Calculated properties

RbSnH2 (C2, no. 5) | N12-SX (remark: doubtful) | orientationally averaged effective hole mass (harmonic average): 1.416 m₀
FrOsF6 (R-3m), +2% biaxial strain in the (10-10) plane, other dimensions held | r2SCANh | largest single-site spin moment (m_max): 1.710 Bohr magnetons | strain energy Es: 1.558 meV atom⁻¹ | mean in-plane stress (negative in compression): 0.584 GPa